Calculated properties

Within r2SCAN with a full core hole, an O atom (neighbours In at 2.08 Å (which has 5 O), In at 2.08 Å (5 O), In at 2.12 Å (5 O)) in low-density amorphous structure of InGaZnO4 at 4.75 grams per cubic centimetre (melt-quench model no. 7, without defects, 1 eV smearing, energy calibration from the experimental ZnO peak position) (remark: not checked against measurements; a learned potential made the glass) is found to have an oxygen K-edge photoabsorption cross section at peak 1 of 3 of 1.35 Mb, an O K-edge XANES peak height (absolute cross section, 2nd of 3 peaks) of 0.71 Mb and a maximum cross-section of the 3rd of 3 peaks in the O K-edge absorption spectrum of 0.49 Mb.
Y at the Hf position neighboring Y at the Hf position in o-hafnium oxide (Pca21) (lowest-energy structure taken separately for each charge) was studied in HSE (remark: the pair may not be bound; its two charges lie on unlike sites or axes; not checked against measurements), where its trap level Et − Ev (0/2-) equals 0.82 eV, its shift per unit pressure of the (0/-2) defect level measured from the valence band edge, ET − EV equals -10 meV/GPa and its pressure coefficient of the depth of the (0/-2) charge transition level below the conduction band edge equals 19 meV/GPa.
Within rev-vdW-DF2, an ordered monolayer of the carboxylic acid C12H22O2 (R-COOH → RCOO* + ½ H2, R = undec-10-enyl) on Ag(111) (clean surface) (4.63 molecules/nm², 1 per cell) (remark: this kind of calculation missed its lab check; such changes were mostly too negative) is found to have a work function change upon coating of -0.15 eV.
near-interfacial oxygen vacancy in the Al2O3/In0.5Ga0.5As(110) system (2.5 Å into the amorphous Al2O3 from interface 2, the lower (110) face of In0.5Ga0.5As against Al2O3, at a site bonded to 3 Al, Fermi level at the VBM of In0.5Ga0.5As, against O2 molecules) was studied in HISS (remark: one site in one model; not converged with the cell's size; not checked against measurements), where its ΔHf (q = +1) equals 6.26 eV and its ΔHf (q = 0) equals 5.78 eV.
Ge in hcp Ru at the symmetric tilt grain boundary with boundary plane (10-13) and rotation axis [1-210] (0.67 nm² per solute atom) was studied in RPBE (remark: the same calculation in r2SCAN missed its lab check), where its minimum segregation energy over all sites, relative to a substitutional site in bulk Ru (negative if bound) equals -0.71 eV.
Within optB88-vdW//rev-vdW-DF2, Si3H8* dissociation into SiH3SiH2SiH2* and H* on Si-terminated NbSi2(10-12) with 9.1 preadsorbed Cl atoms per nm² (in-plane cell area 1.53 nm²) (remark: the same calculation in rev-vdW-DF2 missed its lab check on clean surfaces' barriers; the layer has a lower arrangement that the search missed; the surface itself rearranges; the layer rearranges into a higher form than its reference, and a lower one may exist; the search may have missed a lower arrangement of the layer; may include a further rebuilding of the surface; the barrier may be far too high, as the top wasn't joined to the reactant; getting through the layer probably has a higher barrier; no saddle, as the path falls straight to the products; further bonds break past the saddle) is found to have an apparent barrier along the proposed path, referenced to the gas-phase reactant of 0.35 eV.
Within GGA-PBEsol, a 3-atom Mn cluster on the bare GaAs(110) surface (unreacted on the surface) (remark: the same calculation in r2SCAN+rVV10 missed its lab check; may include a change of the surface itself; an atom lies within the surface; rests on an intact structure that is metastable against reacting with the surface) is found to have a heaped or upright form energy, taken relative to the flat-lying form of -0.23 eV.
Within harmonic transition-state theory on RPBE//rev-vdW-DF2, Mo(NH3)I3* decomposition to Mo(NH2)I3* + H* over Mo/N-terminated β-Mo2N(001) (remark: the program warned about an electronic state; close to its periodic image, so may depend on the cell's size; only an estimate, as no saddle converged) is found to have a log10 kb (s⁻¹ per site, unit coverages) at 300 °C of -1.0.
hydrolysis of the In–N bond in the InN cluster model InCl2(H2O)-NHIn(OH)2(H2O) by H2O in aqueous solution (microsolvated by 3 additional waters, hydrolysis in pure water) was studied in ωB97M-V/C-PCM//B3LYP-D4 (remark: this method missed its lab check; includes the metal's uptake of water; the metal may hold too few waters; forms with a further bridge, which can be much lower, were left out), where its free energy of the pre-reaction complex with respect to the isolated reactants at 25 °C equals -56.8 kJ mol⁻¹, its Gibbs energy of the transition state relative to the separated reactants (In-N breaks and 2 H transfers, 25 °C) equals 0.8 kJ/mol and its free energy of the product complex with respect to the isolated reactants at 25 °C equals -78.7 kJ mol⁻¹.
Within HSE, hydrogen interstitial defect in amorphous In-Al-Zn oxide of metal composition In:Al:Zn = 3:1:2 (model 4 (154 atoms/cell), Fermi level at EC, reservoir ½H2) (remark: a learned potential made the glass; the activation energy is too high, to judge by measurements on In-Ga-Zn oxides) is found to have an E_form,min + E_mig (long-range), charge +1 of 0.21 eV.
Sb at the Si position in tungsten disilicide (WSi2) (I4/mmm) (chemical potentials bounded by the elemental phases or spontaneous vacancy formation, competing compounds not considered) was studied in PBEsol on r2SCAN geometries (remark: not checked against measurements; may not be converged with the cell's size), where its Sb impurity formation energy in the W-rich limit, referenced to bulk Sb equals 2.00 eV and its Sb impurity formation energy in the Si-rich limit, referenced to bulk Sb equals 2.67 eV.
An In atom (bonded to 6 O; 2.71 Å from the defect) at interstitial H (charge +1; as a hydroxyl; nearest metals In at 2.7 Å, In at 2.7 Å, In at 2.7 Å, In at 3.2 Å and In at 3.2 Å) in amorphous In-Ga-Zn oxide (In:Ga:Zn = 10:1:1) was studied in r²SCAN (remark: such values missed their lab check, which had only other elements; a learned potential made the glass; the structure isn't a minimum in HSE06), where its nuclear quadrupole interaction constant C_Q(¹¹⁵In) equals -224 MHz and its asymmetry ηQ of the quadrupole coupling tensor equals 0.71.
S_i diffusion in iridium oxide (IrO2) (P42/mnm) (S on the O site with that atom kicked out in the ground state, along the fastest diffusion direction, [001]) was studied in r2SCAN + harmonic transition-state theory (remark: not checked against measurements; most of the impurity would be trapped at vacancies, so a measured diffusivity would be lower), where its common logarithm of the diffusion constant in m² s⁻¹ at 100 °C equals -25.3, its common logarithm of the diffusion constant in m² s⁻¹ at 400 °C equals -16.8, its common logarithm of the diffusion constant in m² s⁻¹ at 800 °C equals -12.9, its Arrhenius activation energy Ea of diffusion at 400 °C equals 1.41 eV and its log10 of the diffusion pre-exponential factor D0 (m²/s) at 400 °C equals -6.2.
the unimolecular gas-phase decomposition of Nb(SiH3)Cl4 to NbCl4 + SiH3 was studied in CCSD(T)//ωB97X-D3(BJ) (remark: not checked against measurements), where its bond dissociation energy (BDE) at 0 K equals 1.46 eV.
SiH3SiHSiH3 adsorbed on Si-terminated IrSi(011) (axes b < a < c) precovered with 2.5 CH2CHCH2 per nm² (in-plane cell area 1.57 nm²) was studied in r2SCAN+rVV10//rev-vdW-DF2 (remark: the same calculation in rev-vdW-DF2 missed its lab check on clean surfaces; the layer rearranges into a higher form than its reference, and a lower one may exist; an adsorbate has partly split; an adsorbed state may be short-lived), where its adsorption energy difference from the bare surface (positive if weaker) equals 1.28 eV.
Within HSE, Hg at the Si position in α-quartz silica (P3221) (charge -1, spin 1/2, about C2 symmetry, nucleus: O with 2 Si at 1.60 to 1.63 Å, 4.66 Å from the atom with the most spin, mean of 2 alike) is found to have an integrated p spin density inside the atomic PAW sphere of 0.009 electrons.
the pre-reactive complex for the protonolysis reaction AlF3 + PH3 → Al(PH2)F2 + HF in the gas phase (2S+1 = 1) was studied in ωB97M-V//ωB97X-D3(BJ) (remark: not checked against measurements), where its enthalpy at 298 K with respect to the infinitely separated reactants equals -79.0 kJ mol⁻¹.
the wet-etch step in which aqueous HCl breaks the Sn-O bond of Sn(OH)3-OGa(OH)2(H2O) (cluster model of an IGZO- or ITO-type oxide of In, Ga, Zn or Sn) (3 extra explicit H2O, [preassociated etchant] = 1 M, via initial coordination of the entering group to the metal) was studied in ωB97M-V/SMD//B3LYP-D4 (remark: this method missed its lab check; includes the metal's uptake of water; the metal may hold too few waters; forms with a further bridge, which can be much lower, were left out), where its electronic energy of the first transition state (Sn-Cl bond formation) relative to the separated reactants equals -138.2 kJ mol⁻¹, its electronic energy of the pre-cleavage intermediate bearing a new non-water ligand on the metal, referenced to the free reactants equals -192.2 kJ mol⁻¹ and its electronic energy of TS2 (Sn-O bond cleavage) relative to the separated reactants equals -141.2 kJ mol⁻¹.
In on Ge's site next to N on Ge's site in diamond-cubic Ge (Fd-3m) (at the measured lattice, charge -1, spin 1/2, about C3v symmetry, nucleus: Ge with 1 N at 2.06 Å and 3 Ge at 2.49 to 2.51 Å, with the most spin, mean of 3 alike) was studied in r2SCAN on HSE06 geometries (remark: the cell is far too small for this state; sensitive to the k-mesh; the isotropic part lacks core polarization), where its ⁷³Ge Fermi contact hyperfine interaction equals -65.6 MHz and its ⁷³Ge anisotropic hf coupling A_aniso (A∥ = A_iso + 2A_aniso) equals -2.15 MHz.
an N vacancy near the interface of Si3N4 deposited on the polar faces of GaN (a-Si3N4/GaN(000-1) N-face, interface 2, 1.4 Å into the a-Si3N4) was studied in HISS (remark: one site in one model; a metastable level in HSE06; the same calculation in HSE06 missed its lab check), where its (+1/0) charge transition level above the VBM of GaN equals 3.65 eV and its (0/-1) charge transition level above the VBM of GaN equals 2.58 eV.
Within PBE0-D3(BJ) on r2SCAN+rVV10 geometries, the reaction Al-O + HBr → Al-Br + H-O of one molecule with one Al-O bond in amorphous Al3O3N (at one 1.93 Å bond picked for a low product, with the attacked Al bonded to 5 O, and the leaving O to 3 Al at angles of 113° and 124° to the bond) (remark: the same calculation in r2SCAN+rVV10 missed its lab check on reaction energies; a learned potential made the glass; other bonds change too; the search is unsure in glasses with a metal; the molecule falls apart with no barrier) is found to have a reaction energy relative to the gas-phase molecule and the pristine glass (negative = exothermic) of 0.32 eV.
Sc on La's site in hexagonal La2O3 (P-3m1) (charge +1, spin 1/2, about Cs symmetry, nucleus: La with 7 O at 2.30 to 2.74 Å, 2.74 Å from the atom with the most spin) was studied in r2SCAN on HSE06 geometries, where its spin-up minus spin-down electron count in the atom's Voronoi cell equals 0.007 electrons.
(V_N + H) near the interface of GaN(0001) with overlying HfO2 (distance from interface 1 1.5 Å, within GaN, (0001) Ga-face in contact with HfO2) was studied in HISS (remark: one site in one model; shallow levels aren't counted; the passivant doesn't stay bonded at the defect; includes a wider rearrangement of the stack; its depth differs with its charge), where its q(EF = E_VBM), GaN equals 4 e and its stable charge state at the CBM of GaN equals -2 e.
The Ar interstitial in MgZnO2 (Pmc21) (chemically ordered alloy, elemental reservoirs (Δμi = 0 for all species)) was studied in HSE (remark: a lower state may be missing; the guest may have taken a host atom's site; not checked against measurements), where its formation energy (charge +2, Fermi level at VBM) equals 2.75 eV.
the gas-phase reaction WF6 + Si(OH)(OSiH3)3 → W(OH)F5 + SiF(OSiH3)3 (second reactant: a molecular model of a lone silanol; surface modeled: silica) was studied in transition-state theory with Eckart tunneling on PW6B95-D3(BJ)//ωB97X-D3(BJ) (remark: not checked against measurements; a lower saddle may exist), where its log₁₀ of the rate coefficient in cm³ molecule⁻¹ s⁻¹ at 100 °C in the high-pressure limit equals -24.4, its log₁₀ of the rate coefficient in cm³ molecule⁻¹ s⁻¹ at 200 °C in the high-pressure limit equals -22.8, its log₁₀ of the rate coefficient in cm³ molecule⁻¹ s⁻¹ at 300 °C in the high-pressure limit equals -21.7 and its log₁₀ of the rate coefficient in cm³ molecule⁻¹ s⁻¹ at 400 °C in the high-pressure limit equals -21.0.
Within r2SCAN ΔSCF on r2SCAN+rVV10 geometries, a C atom (in C2H6N; bonded to 3 H and N; one of 2 alike) of the adsorbed product of the step Ti(NMe2)4 → Ti(NMe2)3* + NMe2* on clean InP(110) surface (at a coverage of 0.68/nm²) (remark: its lab check passed, but had no case like this; the product may have lower forms) is found to have a C 1s binding energy (referenced to the vacuum level of the adsorbate-free surface, calibrated to one measured line) of 289.70 eV.
gaseous Zn(iPr)2 (name: diisopropylzinc) was studied in binary-encounter-Bethe (BEB) theory on Hartree-Fock orbitals with an ωB97M-V threshold (remark: this method missed its lab check), where its peak value of the total electron ionisation cross-section Q_ion equals 19.4 Å².
Within harmonic transition-state theory on rev-vdW-DF2, the reaction Rh(C2H4)2(Cp)* → Rh(cyclo[CCHCHCHCH])(C2H4)2* + H* on Rh(211) precovered with 11.2 H per nm² (in-plane cell area 1.78 nm²) (remark: this method missed its lab check on clean surfaces' barriers; may be too fast, as any rise to the separated fragments isn't counted) is found to have a decadic logarithm of the reactive sticking coefficient at 300 °C in the absence of blocking by the layer of 0.0.
Within r2SCAN+rVV10//rev-vdW-DF2, the loss of iodine from Al(CH3CH(CH2)CH3)2I* to form Al(CH3CH(CH2)CH3)2* and I* on aluminum-terminated Al3Ti(110) (remark: the same calculation in rev-vdW-DF2 missed its lab check; no saddle, as the path falls straight to the products; further bonds break past the saddle; the top lies below the separated reactants or products) is found to have an activation energy along the proposed path, from the adsorbed reactant of -0.02 eV.
a single Ga adatom on Mo(110) was studied in r2SCAN+rVV10, where its closest Mo separation at the energetically most favourable adsorption site equals 2.53 Å, its adsorption height at the most stable site, measured from the clean surface's topmost atom equals 1.92 Å, its Bader charge in the ground-state adsorption site equals -0.17 e and its adatom local spin magnetic moment, magnitude, by Hirshfeld analysis at the energetically most favourable site equals 0.00 μ_B.
a bilayer of GaSe-type Ga2SSe (S-Ga-Ga-Se from the bottom) on ZrS2 in AbC CaaC stacking (sites lettered from the bottom, anions in capitals, strained to a common lattice) was studied in r2SCAN+rVV10 (remark: not checked against measurements), where its energy relative to AbC AbbA stacking equals 73.15 meV per unit cell, its interlayer spacing d (between the facing atomic planes) equals 3.687 Å and its out-of-plane potential difference (top minus bottom, in vacuum) equals 335.3 mV.
A hydroxyl's O at interstitial H (charge +1) in amorphous oxide of In and Zn in the atomic ratio 1:3 was studied in HSE06 on r2SCAN geometries (remark: such values missed their lab check; a learned potential made the glass; some sites include a lasting rearrangement of the glass), where its unsigned ¹⁷O QCC (C_Q), avg. of the 8 O(1 In, 2 Zn) sites equals 5.06 MHz and its mean abs(C_Q) of ¹⁷O over 12 sites coordinated by 3 Zn equals 4.66 MHz.